First-principles data

| crystal | symmetry | functional | result |
|---|---|---|---|
| monoclinic Y₂Pt₂In₃ | C2/m | r²SCAN | field gradient Vzz (Pt) 6.68 ×10²¹ V/m²; field gradient's asymmetry (Pt) 0.67 |
| monoclinic Sr₂GeSe₄ | P2₁ | r2SCAN+rVV10 and r2SCAN | hole polaron mass 1.5 m_e |